Simulation summary

At the r2SCAN + Landauer transport level, C at the Σ5 (210)[001] symmetric tilt grain boundary in fcc Ir (interstitial, 1.21 solute atoms per nm²) (remark: this method missed its lab check on pure metals' clean boundaries; may not be converged) shows an increase in resistance-area product over the clean boundary of 0.007 fΩ m², a Sharvin-corrected specific resistance of 0.462 fΩ m², an average probability of electron reflection of 48.7 % and a conductance per area from the Landauer formula of 1.053 ×10¹⁵ S/m².
According to transition-state theory on ωB97M-V//PBE0-D3(BJ), the gas-phase reaction Pt(dmap)2 + H2O → Pt(OH)(dmap) + Hdmap (dmap: 1-dimethylamino-2-propoxo) (remark: not checked against measurements; the saddle lies below the separated products; the barrier from the reactants' complex may be much higher) has a decadic logarithm of the rate per molecule (s⁻¹) at T = 200 °C with 100 Pa of the co-reactant of -10.5, a decadic logarithm of the rate per molecule (s⁻¹) at T = 300 °C with 100 Pa of the co-reactant of -6.8 and a decadic logarithm of the rate per molecule (s⁻¹) at T = 400 °C with 100 Pa of the co-reactant of -4.6.
According to B2GP-PLYP-D3(BJ)//ωB97X-D3(BJ), the gas-phase dissociation Cu(OH)(Me-amd) → Cu(Me-amd) + OH (Me-amd: N,N'-dimethylacetamidinato) (remark: not checked against measurements) has a dissociation energy at 0 K of 2.61 eV.
At the DFT-r2SCAN level, a Ga atom (bonded to 4 O at 1.83 to 1.88 Å) in amorphous InGaZnO_x (In/Ga/Zn molar ratio 3/2/1) (defect-free, quenched sample 1) (remark: such values missed their lab check; a learned potential made the glass) shows a C_Q (e²qQ/h) of ⁷¹Ga of 17.7 MHz and an electric field gradient asymmetry parameter of 0.64.
At the optB88-vdW//rev-vdW-DF2 level, the SiH2I* ⟶ SiH2* + I* dissociation on the mixed Ru/Si-terminated (110) facet of RuSi (CsCl type) (remark: not checked against measurements) shows a ΔEr (each adsorbed species calculated separately) of -0.04 eV.
According to PBE0-D3(BJ) on r2SCAN+rVV10 geometries, one Xe atom in amorphous SiO2 with one OH group to six Si (modelled as Si36O75H6) (at one cell's bottleneck, centred 1.1 Å from the nearest atom of the undisturbed glass, closest contact Xe to H 2.69 Å) (remark: not checked against measurements; the glass is a bond-switching model) has an ETS − E_gas for permeation (TS: highest point of the easiest path through the glass, gas: free-gas reference state) of 1.37 eV and an activation energy for diffusion, from the most stable site to the top of the easiest path through the glass of 1.46 eV.
At the BEEF-vdW on rescaled rev-vdW-DF2 geometries level, substitutional B at a top-layer Al site of the Al-terminated RuAl(100) surface (remark: the same calculation in rev-vdW-DF2 missed its lab check on pure metals; run without spin, though it may be magnetic) shows a substitution energy of B for Al (B referenced to gas-phase BH3 minus 3/2 H2, Al to solid Al) of -0.36 eV and a ΔE_seg (this site minus the equivalent site at 5.8 Å depth) of -1.65 eV.
According to rev-vdW-DF2, a 5-atom Cu cluster on CH3-terminated Si(111), with one CH3 per top-layer Si atom (lowest form found, unreacted with the surface) (remark: the same calculation in r2SCAN+rVV10 missed its lab check; an atom lies within the surface; may include a change of the surface itself; includes the cost of raising sunken adatoms to the surface) has an energy gain per atom on clustering of isolated adatoms (positive if clustering is favourable) of 0.08 eV and an adatom detachment energy (one atom, final state an isolated adatom) of 0.38 eV.
At the optB88-vdW//rev-vdW-DF2 level, CH3CHCH adsorbed on Al/Ni-terminated NiAl(110) (remark: the same calculation in rev-vdW-DF2 missed its lab check) shows a reaction energy of formation from gaseous CH4 and gaseous H2 of 2.81 eV.
At the DFT-r2SCAN level, W at the Σ5 (210)[001] symmetric tilt grain boundary in fcc Rh (one solute atom per 0.81 nm²) (remark: this method missed its lab check) shows a solute binding energy at the most stable site relative to a substitutional site in bulk Rh, negative if bound of -0.07 eV.
According to ωB97M-V//ωB97X-D3(BJ), the gas-phase dissociative ionization e⁻ + SiH(NsBu2) → SiH⁺ + NsBu2 + 2 e⁻ (remark: not checked against measurements) has a thermodynamic threshold energy at 0 K of 11.74 eV.
According to B3LYP-D4/C-PCM, the first intermediate in the aqueous cleavage of the Si-O bond of Si(OSiH3)F2-OSiH3 (a cluster model of SiO2) by water (helped by HF) (3 further explicit waters, etchant at 1 mol/L, associative path; at this point: adduct) has a Si(central)–O(leaving) bond length of 1.639 angstrom.
According to HSE06 on r2SCAN+rVV10 geometries, a free-standing (001) film of 4 cation layers cut from polar orthorhombic (Pca21) Hf0.5Zr0.5O2 (polar axis c, Hf and Zr in alternate planes, with 1 × (F⁻ added on the positive face and O replaced by F on the negative face) per 26 Å² cell) (remark: this method missed its lab check; the k-mesh can miss a band edge) has a depth of the bulk valence band maximum below the vacuum level of the positive polar face of 7.66 eV and a bulk-based ionization potential (IP) of the negative polar face of 8.68 eV.
At the DD-PBE0 on HSE06 geometries level, As on the Ga site (AsGa) in hexagonal GaN (charge +1, spin 1/2, about C3v symmetry) (remark: this charge is never the stable one) shows a total spin population on the As atoms of 0.19 electrons, a total spin population on the Ga atoms of 0.06 electrons and a total spin population on the N atoms of 0.76 electrons.
At the r2SCAN+rVV10 level, the reaction Ti(NMe2)4 → Ti(NMe2)3* + NMe2* (Ti(NMe2)4 = tetrakis(dimethylamido)titanium) at a full inhibitor layer of aniline (bound by aniline → C6H6N* + ½ H2; 1.9 per nm²) on bare ruthenium(0001) (1.57 nm² cell) (remark: not checked against measurements; from a constrained structure, not a true saddle) shows an ETS − E(separated reactants) of 0.34 eV, a reaction barrier from the adsorbed state of 1.32 eV and a TS energy on the inhibited surface relative to that on the uninhibited surface, each at its best site of 3.33 eV.
According to rev-vdW-DF2, the band of the bend of CH bonded to three Si (4 modes per cell) at the reacting site before the step H* + H* → H2(g) (at two neighbouring atoms of a step's edge (C-H and C-H); with very narrow terraces) on H-terminated 4H-SiC(0001) with bilayer steps (2.6 nm² cell) (remark: not checked against measurements) has a per-cell infrared absorption intensity for light polarized normal to the surface of 21 km/mol.
At the HSE06+rVV10 on r2SCAN+rVV10 geometries level, single Zn adatom on a free-standing pristine GaS monolayer (remark: not checked against measurements) shows a trans-sheet penetration energy barrier measured from the as-landed position of 1.93 eV.
According to rev-vdW-DF2, the reaction Ir(C2H4)2(acac)(g) → Ir(s) + 17/4 C(s) + CO2(g) + 15/4 CH4(g) (acac: acetylacetonate) (remark: this method missed its lab check, putting depositions too far uphill) has an electronic reaction energy ΔEr of -4.35 eV, a reaction Gibbs energy at 200 °C with all gaseous species at partial pressures of 1 bar of -6.82 eV, a reaction Gibbs energy at 300 °C with all gaseous species at partial pressures of 1 bar of -7.28 eV and a reaction Gibbs energy at 400 °C with all gaseous species at partial pressures of 1 bar of -7.73 eV.
According to r2SCAN-D4//PBE0-D3(BJ), the gas-phase reaction TaF4(OEt) → TaHF4 + MeCHO (remark: not checked against measurements) has a ΔH_rxn at 298 K of 233.0 kJ mol⁻¹.
At the optB88-vdW//rev-vdW-DF2 level, Mo(PF3)5(ads) on hex. MoSi2(10-11) (Si-term.) (remark: the same calculation in rev-vdW-DF2 missed its lab check) shows a reaction energy to form it from solid molybdenum and gaseous HF, PH3 and H2 of -11.12 eV.
At the DFT-r2SCAN level, Al on Si's site next to a vacancy of N in β-Si3N4 [P63/m] (in its lowest form at each charge) (remark: not checked against measurements) shows a minimum principal component of the elastic dipole tensor, charge state +2, Fermi level at the valence band maximum (positive for expansion) of 7.8 eV, a second-largest principal value of the elastic dipole tensor Pij at q = +2 with the Fermi level at the valence band edge (positive sign for expansion) of 15.9 eV and a P_max(q = +2, EF = E_VBM), largest eigenvalue of the elastic dipole tensor (positive = expansion) of 21.0 eV.
At the one-shot HSE06 on r2SCAN+rVV10 orbitals and geometries level, an isolated slab of 6 cation layers cleaved from bulk rutile TiO2 (P42/mnm) along the (101) plane (2×1 cell, with 2 HCl taken up on each face per 50 Å² cell) (remark: not checked against measurements; sensitive to the arrangement of H; one-shot gaps come out too wide in this compound; the k-mesh can miss a band edge) shows an electron affinity averaged over both surfaces of 4.75 eV and a theoretical band gap (counting any surface states) of 4.1 eV.
According to RPBE on r2SCAN geometries, vacancy-mediated migration of Cu in hexagonal VN [P-6m2, No. 187] (on N's site, paired with a vacancy of N, rich limits set by the pure elements or spontaneous vacancies, ignoring other compounds) (remark: the same calculation in r2SCAN missed its lab check; an upper bound; diffusion in real samples may be far faster) has an activation energy of diffusion with equilibrium vacancies, V-rich of 3.08 eV and an activation energy of diffusion with equilibrium vacancies, N-rich of 5.02 eV.
At the HSE06 on r2SCAN geometries level, an In atom (bonded to 5 O; 3.51 Å from the defect) at interstitial H (charge -1; as H on metal; nearest metals Zn at 1.7 Å, Zn at 1.8 Å, Ga at 3.3 Å, In at 3.5 Å and In at 3.6 Å) in amorphous InGaZnO4 with a low mass density of 5.24 g cm⁻³ (remark: such values missed their lab check, which had only other elements; a learned potential made the glass; usually not the lowest form at this charge; includes a lasting rearrangement of the glass) shows a C_Q(¹¹⁵In) of -208 MHz.